{"compound": "bilayer with HfS2 on top of MoO3", "method": "r2SCAN+rVV10", "remark": "unreliable, as it has next to no gap", "interlayer separation [Å]": 2.866}
{"compound": "Zr2AuZn", "space_group": "P4/mmm", "method": "r²SCAN", "modulus of the gold nuclear quadrupole coupling e²Qq/h [MHz]": 231, "highest NQR transition frequency for Au [MHz]": 116}
{"compound": "Fm-3m PbF2(110)/Pbam PbZrO3(100) interface", "method": "r2SCAN+rVV10 with HSE06 band edges", "conduction-band offset (PbF2 minus PbZrO3) [eV]": 0.26}
{"compound": "TeSe", "space_group": "P1", "system": "n-type carriers", "method": "r2SCAN + SOC", "remark": "The undoped crystal's own electrons and holes change the coefficient by 10 μV/K or more up to 10¹⁸ per cm³ at 600 K and up to 10¹⁹ at 900 K, and the second set's often at heavier doping and lower temperature too. Those values hang on the gap, and on giving electrons and holes the same relaxation time. r2SCAN usually makes a gap too narrow. HSE06 gives these bands a gap of 0.86 eV", "maximum PF/τ at 600 K with a Seebeck coefficient of at least 100 μV/K in magnitude [×10¹⁰ W/(m K² s)]": 39}
{"compound": "Rb4SnO4", "space_group": "P-1", "system": "hole-type charge carriers", "method": "HSE06 + SOC", "remark": "The holes are so heavy that they may hop rather than move in bands, which the calculation assumes", "maximum S²σ/τ at 600 K [×10¹⁰ W/(m K² s)]": 5.7, "maximum S²σ/τ at 900 K [×10¹⁰ W/(m K² s)]": 5.6}
{"compound": "La2EuPt3Pb3", "space_group": "Amm2", "method": "r²SCAN", "ηQ(La)": 0.19, "ηQ(Eu)": 0.20}
{"compound": "R-3 CaSnO3(01-12)/R-3 Ba2BiSbO6(0001) interface", "method": "r2SCAN+rVV10 with HSE06 band edges", "remark": "this method missed its lab check", "conduction-band offset (CaSnO3 minus Ba2BiSbO6) [eV]": 0.34}
{"compound": "Sr3NiIrO6", "space_group": "R-3c", "method": "r2SCAN+U shifted to the HSE06 gap", "direct absorption coefficient at 589 nm [per μm]": 21}
{"compound": "ErCrO4", "space_group": "I4122", "method": "r2SCAN+U", "single-axis rms displacement u_rms (Er, 298 K) [Å]": 0.067, "single-axis rms displacement u_rms (Cr, 298 K) [Å]": 0.065, "single-axis rms displacement u_rms (O, 298 K) [Å]": 0.093}
{"compound": "BaSn2O3", "space_group": "C2/c", "system": "Sn_Ba, Δμ at the growth limit of lowest defect ΔHf", "method": "r2SCAN with HSE06 band edges", "remark": "further charges may be stable", "defect formation energy of the 0 charge state for EF at the valence band edge [eV]": 0.84}
{"compound": "Nb5Mo4Ir", "space_group": "P4/mmm", "method": "r²SCAN", "principal component of the electric field gradient at the iridium site [×10²¹ V/m²]": -24.3, "ηQ(Ir)": 0.00, "modulus of the iridium nuclear quadrupole coupling e²Qq/h [MHz]": 480, "highest NQR transition frequency for Ir [MHz]": 240}
{"compound": "K2Ag2TeO6", "space_group": "C2/m", "method": "r2SCAN shifted to the HSE06 gap", "real refractive index (589 nm)": 4.46}